Computed values

At the LDA level, polar orthorhombic (Pca21) HfO2 with Ti on 6.25% of the cation sites (clamped to the polar phase's (111) plane at 0% biaxial strain, in its own lowest orientation, one quasi-random Hf30Ti2O64 cell) (remark: not checked against measurements) shows a relative energy with respect to the ferroelectric Pca2_1 film of 0.0 meV per formula unit.
At the r2SCAN+rVV10 level, H adsorbed on clean diamond C(100)-2×1 with unbuckled dimers, 7.9 atoms/nm² (A = 1.01 nm² per surface cell) (remark: from a provisional projection; r2SCAN+rVV10's magnetism here may be an artefact) shows an average H–C ICOHP of added H bonded to 1 C of -8.31 eV and a mean ICOBI per H–C bond, added H with 1 C neighbors of 0.91.
At the LAK on r2SCAN geometries level, an O atom (bonded to 3 In at 2.07 to 2.15 Å) in amorphous In-Ga-Zn oxide (In:Ga:Zn = 2:1:1) (defect-free, quenched sample 1) (remark: such values missed their lab check; a learned potential made the glass; the sign means little, as η is near 1) shows a ¹⁷O quadrupolar coupling constant C_Q of -4.76 MHz.
According to optB88-vdW//r2SCAN+rVV10, the reaction [C4H12NSi]* + Ru(chd)(CO)3 → [C4H12NSi]Ru(chd)(CO)2* + CO (Ru(chd)(CO)3 = tricarbonyl(1,3-cyclohexadiene)ruthenium) at a full inhibitor layer of bis(dimethylamino)dimethylsilane (bound by SiMe2(NMe2)2 + H* → SiC4H12N* + C2H7N; 0.7 per nm²) on amorphous SiO2 with a methylated surface, used as a model of SiOCH, having 2.8 Si-CH3 and 1.4 OH per square nanometer (slab cell with a surface area of 1.45 nm²) (remark: not checked against measurements; an unconfirmed saddle; one patch of a glass that a learned potential made; the slab may have a lower form) has an apparent barrier (transition state vs. separated reactants) of 1.04 eV and an activation barrier relative to the adsorbed state of 1.88 eV.
At the r2SCAN with half a core hole level, an O atom (neighbours Ga at 1.85 Å (which has 4 O), In at 2.24 Å (6 O), In at 2.25 Å (5 O)) in amorphous In-Ga oxide (In:Ga = 3:1) (defect-free, quenched sample 3, 1 eV broadening, energy scale calibrated to ZnO's measured peak) (remark: such values missed their lab check; a learned potential made the glass) shows an O K-edge absorption threshold (taken at a cross-section of 0.25 Mb) of 531.52 eV, an intensity-weighted mean energy of the O K-edge absorption (528–548 eV) of 538.49 eV, an O K-edge XANES peak energy (peak 1 of 3) of 533.2 eV, a photon energy of O K-edge absorption peak 2 of 3 of 536.6 eV and an energy of the 3rd of 3 peaks in the O K-edge XAS spectrum of 540.1 eV.
According to ωB97M-V//r2SCAN+rVV10, the reaction O-H* + HfCl4 → O-HfCl3* + HCl at a full inhibitor layer of ethanethiol (bound by EtSH + OH* → C2H5S* + H2O; 3.3 per nm²) on amorphous HfO2 with 6.7 OH per nm² (1.19 nm² cell) (remark: not checked against measurements; from a constrained structure, not a true saddle; one patch of a glass that a learned potential made) has an apparent barrier (transition state vs. separated reactants) of -0.90 eV, an activation barrier relative to the adsorbed state of 0.73 eV and a ΔETS, inhibited minus uninhibited surface, each at its best site of 0.71 eV.
At the r2SCAN+SOC + Boltzmann transport with a constant mean free path level, PtSn4-type IrSn4 (geometry optimized at the r²SCAN level, axis convention c < a < b) (remark: not checked against measurements) shows a transverse orbital magnetoresistance ratio averaged over three axes for field times mean free path of 100 T nm of 2.2 %, a transverse orbital magnetoresistance ratio averaged over three axes for field times mean free path of 1000 T nm of 58 %, an orbital contribution to the longitudinal magnetoresistance at Bλ = 100 T nm, averaged over x, y and z of 1.1 % and an orbital contribution to the longitudinal magnetoresistance at Bλ = 1000 T nm, averaged over x, y and z of 23 %.
According to a mean-field microkinetic model on rev-vdW-DF2 (worse than guessing on published processes), thermal ALD of iridium films on the Ir(111) substrate from the amidinate [Ir(Me-amd)(CO)2] with consecutive O3 and H2 steps (doses: 10 Pa for 2 s then 100 Pa for 10 s then 100 Pa for 10 s, with 5 s purges, Me-amd: N,N'-dimethylacetamidinate) (remark: this model missed its lab check; the model has no sink for the precursor's carbon, so any that stays limits growth; the precursor may go on decomposing, so the real window may end far lower; the film may be impure; by-products leave only because the model's crowding weakens their binding) has a bottom of the ALD process temperature window, scan of 50–400 °C of 150 °C.
According to LAK + Boltzmann transport with a constant mean free path, Mg5Ga2 (pentamagnesium digallide) (Ibam) (geometry optimized at the r²SCAN level, axis convention c < a < b) (remark: the same calculation in r2SCAN missed its lab check; the mean Hall coefficient's sign depends on the scattering that is assumed) has an ordinary low-field Hall coefficient RH for B ∥ a at 295 K (negative for electrons) of -0.691 ×10⁻¹⁰ m³/C, an ordinary low-field Hall coefficient RH for B ∥ b at 295 K (negative for electrons) of -0.450 ×10⁻¹⁰ m³/C, an ordinary weak-field Hall coefficient at 295 K with the field along the c axis (negative for electron-like carriers) of 1.31 ×10⁻¹⁰ m³/C and a directionally averaged low-field Hall coefficient R0 at T = 295 K of 0.055 ×10⁻¹⁰ m³/C.
At the r2SCAN+rVV10 level, the Rh_3 cluster on fluorinated α-Al2O3(0001) (15.3 bridging F/nm²) (most stable structure located, not reacted with the substrate) (remark: this method missed its lab check) shows an energy per atom to break the cluster up completely into isolated adatoms on the surface of 1.85 eV, a binding energy of one atom to the rest of the adsorbed cluster, relative to an isolated adatom (positive if bound) of 3.07 eV, an energy per metal atom referenced to the bulk phase of the metal of 3.74 eV and an average energy per atom needed to remove all atoms of the cluster from the surface to vacuum as free atoms of 2.04 eV.
According to DD-RSH-CAM, the Ta_Be defect in α-beryllium oxide has a zero-phonon line for electron capture in charge state +2 of 5.95 eV, a lattice relaxation energy for electron capture by the +2 charge state of 1.26 eV, an average phonon energy ⟨ħω⟩ for electron trapping at a defect of charge +2 of 108 meV, a lower-bound Huang-Rhys factor for capture of an electron by the defect with charge +2 of 11.6, a classical ΔEb for nonradiative electron capture at charge +2 of 4.38 eV and an emission maximum assuming radiative electron capture by a center of charge +2 of 4.69 eV.
According to transition-state theory on rev-vdW-DF2//r2SCAN+rVV10 (no better than guessing on published processes), the initial uptake of RuO4 with no inhibitor on non-crystalline WO3 bearing 4.1 surface OH per nm² to mimic the native oxide of W metal in comparison with non-crystalline SiO2 bearing 4.1 surface OH per nm² (precursor pressure of 10 Pa) (remark: this method missed its lab check on sticking probabilities; first steps on ideal surfaces, not a film's selectivity; one patch of a glass that a learned potential made; the limits are for a further step that takes 1 s or no time; the slab has a lower form; this approach missed its lab check on selectivity; uptake on oxidised W may be too low) has a lower bound of log10 of the oxidized-W-to-SiO2 uptake-rate ratio at 150 °C of -9.4, a lower bound of log10 of the oxidized-W-to-SiO2 uptake-rate ratio at 250 °C of -9.8, a lower bound of log10 of the oxidized-W-to-SiO2 uptake-rate ratio at 350 °C of -10.1, an upper limit of the base-10 logarithm of the uptake rate on oxidised tungsten relative to SiO2 at 150 °C of 12.0, an upper limit of the base-10 logarithm of the uptake rate on oxidised tungsten relative to SiO2 at 250 °C of 12.0 and an upper limit of the base-10 logarithm of the uptake rate on oxidised tungsten relative to SiO2 at 350 °C of 12.0.
According to r2SCAN+rVV10, the Mo_i defect in alpha-tin monoxide has a Bader charge of the Mo atom in charge state 0 of 1.35 e.
According to r²SCAN, H interstitial in 3:2:1 (In:Ga:Zn) amorphous In-Ga-Zn oxide (+1 charge state, OH with O bonded to Ga (1.99 Å) and In×2 (2.25/2.28 Å), d(H···O) = 1.63 Å to the next O) (remark: a learned potential made the glass; this method's wavenumbers just missed their lab check) has a harmonic O-H stretching frequency of 2904 cm-1, an interatomic distance of the O–H bond of 1.008 angstrom and a Bader charge of the hydrogen atom of 0.63 e.
According to BEEF-vdW on rescaled rev-vdW-DF2 geometries, In in place of one Ni atom in the top plane of the ferromagnetic Ni(111) surface (remark: the same calculation in rev-vdW-DF2 missed its lab check on pure metals) has a reaction energy for substituting In for Ni, consuming InH3(g) and releasing 3/2 H2(g) and ferromagnetic Ni(s) of -3.10 eV and an energy of the impurity at this site relative to the same kind of site 4.0 Å deep (negative means more stable here) of -1.48 eV.
According to harmonic transition-state theory on RPBE//rev-vdW-DF2, ring opening of adsorbed cyclo[C(O)CCHCHCCHCHCH2] to CCHCHCCHCHCH2CO* on Rh(211) has a log10 kf(200 °C) in s⁻¹ of 9.7, a log10 kf(300 °C) in s⁻¹ of 10.3, a log10 kf(400 °C) in s⁻¹ of 10.7 and a decadic logarithm of the backward rate coefficient in s⁻¹ at 300 °C of 0.2.